DFT results

CaMg2Ga2 (space group I4/mmm) by GGA-PBEsol => V/N 22.2 Å³ per atom
sodium gallium arsenide NaGaAs (space group C2/m), +2.25% shear strain between [001] and [010] by HSE => computed minimum direct band gap 0.957 eV, total energy per atom referenced to zero strain 0.510 meV/atom, shear stress component 0.309 GPa